- Ni2Pt in I4/mmm, tetragonal: DFT (PBEsol) density of states within about 0.2 eV of the Fermi energy 1.638 states/eV per atom, mean magnitude of the group velocity on the Fermi surface 2.783 10⁵ m/s, spin polarisation in the vicinity of the Fermi level -70.02 %, maximum spin magnetic moment on a single atom 0.732 μ_B